First-principles data

Calculations on an O atom (in CHNiO2; bonded to C and Ni; one of 2 alike) of the adsorbed product of the step O-Ni(C5H5)* + HCOOH → O-Ni(O2CH)* + CpH (earlier: NiCp2 binds at O-H and loses Cp as CpH) on SiO₂(101) (α-cristobalite, single SiOH: 4.9 nm⁻²) (coverage 0.61 × 10¹⁴ cm⁻²) with r²SCAN ΔSCF on r²SCAN+rVV10 geometries (remark: its lab check passed, but had no case like this; the product may have lower forms) yield an O 1s binding energy (referenced to the vacuum level of the adsorbate-free surface, calibrated to one measured line) of 538.07 eV, a XPS chemical shift of O 1s from the substrate component of 0.10 eV, an initial-state contribution to the O 1s core-level shift relative to the substrate peak of 0.23 eV and an O 1s XPS shift due to final-state effects, measured from the substrate's own peak of -0.13 eV.
With r²SCAN ΔSCF on r²SCAN+rVV10 geometries, we obtain for an O atom (in C8H10O2Ru; bonded to C, and to Hf of the surface) of the adsorbed product of the step Ru(dmbd)(CO)3 → Ru(dmbd)(CO)2* + CO (dmbd = 2,3-dimethylbutadiene) on hydroxylated m-HfO₂(-111) with terminal and bridging OH coverages of 2.3 and 2.3 nm⁻² (coverage 0.76 × 10¹⁴ cm⁻²) (remark: its lab check passed, but had no case like this; the product may have lower forms) an O 1s binding energy (referenced to the vacuum level of the adsorbate-free surface, calibrated to one measured line) of 537.97 eV, a XPS chemical shift of O 1s from the substrate component of 2.76 eV, an initial-state contribution to the O 1s core-level shift relative to the substrate peak of 2.25 eV and an O 1s XPS shift due to final-state effects, measured from the substrate's own peak of 0.51 eV.